Q: What does rev-vdW-DF2//r²SCAN+rVV10 give for the removal of one surface atom as SiBr3(g) on initially bare Si(111), with adatoms and rest atoms (2×2), after adsorbing 7.8 HBr per nm² (1.53 nm² cell) (remark: not checked against measurements; a rebuilt layer, which a real surface needn't reach; an upper bound)?
A: The ΔE_removal at the most favorable site found, with any ligands drawn from the surface is 2.46 eV.

Task: estimate the rev-vdW-DF2//r²SCAN+rVV10 result for the removal of one surface atom as NH3(g) on amorphous Si2N2O with NH2 (1.7 nm⁻²), OH (3.4 nm⁻²) and NH (3.4 nm⁻²), after adsorption of HCl at 3.4 nm⁻² (periodic surface cell, 1.18 nm² in area) (remark: not checked against measurements; a rebuilt layer, which a real surface needn't reach; an upper bound; one patch of a glass that a learned potential made; the starting surface has a lower form).
Answer: ΔE_removal at the most favorable site found, with any ligands drawn from the surface 1.26 eV

Q: What does RPBE//r²SCAN+rVV10 give for the removal of one surface atom as NiO(g) on initially bare NiSi(010), in the setting Pnma, whose b is the shortest axis, after adsorbing 10.6 O per nm² (1.13 nm² cell) (remark: not checked against measurements; a rebuilt layer, which a real surface needn't reach; an upper bound; the starting surface has a lower form)?
A: The ΔE_removal at the most favorable site found, with any ligands drawn from the surface is 6.98 eV.

Q: What does rev-vdW-DF2//r²SCAN+rVV10 give for the removal of one surface atom as H2O(g) on hydroxylated tetragonal SrTiO3(001) surface with SrO termination in reconstructed form, carrying OH that bridge two Sr and lattice OH, after 1.7 HF per nm² have adsorbed (periodic surface cell, 1.21 nm² in area) (remark: not checked against measurements; an upper bound)?
A: The ΔE_removal at the most favorable site found, with any ligands drawn from the surface is 1.09 eV.

Q: What does rev-vdW-DF2//r²SCAN+rVV10 give for the removal of one surface atom as InO(g) on InP (110) surface, bare before adsorption, with 4.1 × 10¹⁴ O atoms/cm² adsorbed (periodic surface cell, 1.47 nm² in area) (remark: not checked against measurements; a rebuilt layer, which a real surface needn't reach; an upper bound)?
A: The ΔE_removal at the most favorable site found, with any ligands drawn from the surface is 5.45 eV.

Task: estimate the r²SCAN+rVV10 result for the removal of one surface atom as Rh(g) on clean Rh(111) surface after uptake of 5.4 N atoms/nm² (periodic surface cell, 0.75 nm² in area) (remark: not checked against measurements; an upper bound; r2SCAN+rVV10's magnetism here may be an artefact).
Answer: ΔE_removal at the most favorable site found, with any ligands drawn from the surface 6.80 eV

Task: estimate the RPBE//r²SCAN+rVV10 result for the removal of one surface atom as Zr(g) on ZrN (100) surface, bare before adsorption, with 2.4 × 10¹⁴ S atoms/cm² adsorbed (periodic surface cell, 0.84 nm² in area) (remark: not checked against measurements; an upper bound).
Answer: ΔE_removal at the most favorable site found, with any ligands drawn from the surface 8.18 eV

Task: estimate the RPBE//r²SCAN+rVV10 result for the removal of one surface atom as NO(g) on O-covered cubic TaN(100) at a coverage of 5.2 O atoms/nm², starting from the clean surface (periodic surface cell, 0.77 nm² in area) (remark: not checked against measurements; a rebuilt layer, which a real surface needn't reach; an upper bound; r2SCAN+rVV10's magnetism here may be an artefact; the starting surface has a lower form).
Answer: ΔE_removal at the most favorable site found, with any ligands drawn from the surface 7.33 eV

Task: estimate the r²SCAN+rVV10 result for the removal of one surface atom as Ti(g) on C54-type TiSi2(001), clean and reconstructed, after O adsorption at 0.6 nm⁻² (periodic surface cell, 1.57 nm² in area) (remark: not checked against measurements; a rebuilt layer, which a real surface needn't reach; an upper bound).
Answer: ΔE_removal at the most favorable site found, with any ligands drawn from the surface 7.21 eV

Task: estimate the HSE06//r²SCAN+rVV10 result for the removal of one surface atom as ZnCl2(g) on rearranged OH-bearing amorphous InGaZnO4 surface at an adsorbed HCl coverage of 6.9 nm⁻² (periodic surface cell, 1.16 nm² in area) (remark: not checked against measurements; a rebuilt layer, which a real surface needn't reach; an upper bound; one patch of a glass that a learned potential made).
Answer: ΔE_removal at the most favorable site found, with any ligands drawn from the surface 1.76 eV

Q: What does RPBE//r²SCAN+rVV10 give for the removal of one surface atom as GeCl(g) on Ge(100)-(2×1):H (one H on each dimer atom) with 1.6 H per nm² replaced by Cl (periodic surface cell, 1.28 nm² in area) (remark: not checked against measurements; an upper bound)?
A: The ΔE_removal at the most favorable site found, with any ligands drawn from the surface is 3.80 eV.

Task: estimate the RPBE//r²SCAN+rVV10 result for the removal of one surface atom as SiCl4(g) on Cl-covered CoSi2(111), Si-Co-Si trilayer terminated (16.4 Cl per nm², starting from the bare surface) (periodic surface cell, 1.10 nm² in area) (remark: not checked against measurements; a rebuilt layer, which a real surface needn't reach; an upper bound; r2SCAN+rVV10's magnetism here may be an artefact).
Answer: ΔE_removal at the most favorable site found, with any ligands drawn from the surface -3.33 eV